{"formula": "Li2HoYMg2W2N8", "sg": "P1, triclinic", "xc": "DFT (r2SCAN)", "shear modulus [GPa]": 28.7, "elastic modulus (E) [GPa]": 77.1}